Simulation summary

* Ge3SiC (Cm), B substitutional on C (BC) (next to 3 Ge and 1 Si), 1 of 6 replaced: HSE12 density of states within about 0.4 eV of the Fermi level 0.059 states/eV per atom
* Al3CoRu2 (P4/nmm), neutral Ru antisite on the Al site (RuAl) (8-fold site), 24 atoms/cell: HSE06 density of states within about 0.4 eV of the Fermi level 0.378 states/eV per atom, spin polarisation near the Fermi level -5.27 %, largest spin moment on one atom 1.454 μB
* ordered Sn0.375Si0.125Ge0.5 (Cm), neutral Sn monovacancy (VSn) (site 1 of 6), 48 atoms/cell: r2SCAN+SOC (remark: doubtful: a label or description may not fit the structure that was computed) density of states within about 0.4 eV of the Fermi level 0.135 states/eV per atom
* IrGe4 (P3_121), Ca substitutional on Ir (CaIr), 1 of 6 replaced: SCAN density of states within about 0.4 eV of the Fermi level 0.304 states/eV per atom
* Bi2ZnTiLa2O2 (P-4m2): HSE06 density of states within about 0.4 eV of the Fermi level 0.446 states/eV per atom
* GaFe6Ge (Fm-3m): PBEsol density of states within about 0.4 eV of the Fermi level 0.682 states/eV per atom, spin polarisation near the Fermi level -41.45 %, shear modulus (Hill average) 83.78 GPa, Young's modulus (Hill average) 221.4 GPa, highest zone-centre vibration of the computed cell 320.6 cm⁻¹, largest spin moment on one atom 2.233 μB
* ZnRhSc2 (Fm-3m): r2SCAN+SOC density of states within about 0.4 eV of the Fermi level 0.576 states/eV per atom
* Bi2AuCa (P4/nmm), neutral Au monovacancy (VAu), 32 atoms/cell: HSE06 density of states within about 0.4 eV of the Fermi level 0.473 states/eV per atom
* Bi2RhTi4 (C2/c), neutral Bi antisite on the Rh site (BiRh), 28 atoms/cell: TM density of states within about 0.4 eV of the Fermi level 1.100 states/eV per atom
* L10 IrTa: PBEsol density of states within about 0.4 eV of the Fermi level 0.741 states/eV per atom
* Ag3Pt2La (P6/mmm): HSE06 density of states within about 0.4 eV of the Fermi level 0.291 states/eV per atom
* AlNi2P (P2_1/c): PBEsol density of states within about 0.4 eV of the Fermi level 0.326 states/eV per atom, shear modulus (Hill average) 74.19 GPa, Young's modulus (Hill average) 193.8 GPa, Poisson's ratio (Hill average) 0.306, longitudinal speed of sound in a polycrystal 6.646 km/s, transverse speed of sound in a polycrystal 3.511 km/s
* CuPd3Ba4 (Pmm2): r2SCAN density of states within about 0.4 eV of the Fermi level 0.457 states/eV per atom
* MgLa2InN (P4/mmm): r2SCAN density of states within about 0.4 eV of the Fermi level 0.351 states/eV per atom
* Co3Si (P6_3/mmc), Ga substitutional on Si (GaSi), 1 of 6 replaced: HSE06 density of states within about 0.4 eV of the Fermi level 0.308 states/eV per atom, spin polarisation near the Fermi level -20.87 %, net spin moment of the cell 29.48 μB, largest spin moment on one atom 1.800 μB
* Cu4Pt3Pd (Im-3m): N12 (remark: doubtful: the average over energy may be far from the value at the Fermi level itself, and can even change the other way) density of states within about 0.4 eV of the Fermi level 1.135 states/eV per atom
* PbCuK2N6O12 (Fmmm): HSE06 density of states within about 0.4 eV of the Fermi level 0.000 states/eV per atom, largest spin moment on one atom 0.679 μB
* ScY4As5 (I4/m), Ca substitutional on Sc (CaSc), 1 of 4 replaced: HSE06 density of states within about 0.4 eV of the Fermi level 0.107 states/eV per atom
* Al2Mg5Ba (Immm), Sr substitutional on Ba (SrBa), doped with 12.5% strontium: optB88-vdW density of states within about 0.4 eV of the Fermi level 0.384 states/eV per atom
* CoPdO2 delafossite, Au substitutional on Co (AuCo), 1 of 7 replaced: TASK density of states within about 0.4 eV of the Fermi level 0.381 states/eV per atom
* Ti6O (P-31c), Se substituting for O, 1 in 6: HSE03 density of states within about 0.4 eV of the Fermi level 0.565 states/eV per atom
* SnPt6Nb (P4/mmm), neutral interstitial H (H_{i}), 32 atoms/cell: r2SCAN+SOC density of states within about 0.4 eV of the Fermi level 0.576 states/eV per atom
* ordered Sn0.5Ge0.25Si0.25 (P-3m1), neutral Ge antisite on the Sn site (GeSn) (next to 1 Ge and 3 Sn), 32 atoms/cell: HSE06 density of states within about 0.4 eV of the Fermi level 0.151 states/eV per atom
* BaMg2PtSi (I4mm), neutral Si interstitial, 25-atom cell: r2SCAN+SOC (remark: doubtful: the average over energy may be far from the value at the Fermi level itself, and can even change the other way) density of states within about 0.4 eV of the Fermi level 0.375 states/eV per atom
* CoNiZn2 (Fm-3m): GAM density of states within about 0.4 eV of the Fermi level 0.914 states/eV per atom
* Al3Ni4Hf (R-3m), Pb substitutional on Al (PbAl) (8-fold site), 1 of 12 replaced: r2SCAN+rVV10+SOC density of states within about 0.4 eV of the Fermi level 0.484 states/eV per atom
* Nb2ZrHfS8 (C2/m), neutral Zr antisite on the Nb site (ZrNb), 24 atoms/cell: vdW-DF density of states within about 0.4 eV of the Fermi level 0.353 states/eV per atom
* Zn3Rh4Sb (I4/mmm): r2SCAN+rVV10 density of states within about 0.4 eV of the Fermi level 0.246 states/eV per atom
* Sc2Ge2Te5 (R3m), Se substitutional on Te (SeTe) (site 4 of 5), 1 of 20 replaced: r2SCAN+rVV10 density of states within about 0.4 eV of the Fermi level 0.185 states/eV per atom
* Cu5Pt2Rh (I4/mmm): r2SCAN density of states within about 0.4 eV of the Fermi level 0.805 states/eV per atom
* Pt8Mg (I4/mmm): r2SCAN density of states within about 0.4 eV of the Fermi level 0.932 states/eV per atom
* BiSc4As2 (P2_1/m), neutral Sc monovacancy (VSc) (3-fold site), 28 atoms/cell: r2SCAN+D3(BJ) density of states within about 0.4 eV of the Fermi level 0.521 states/eV per atom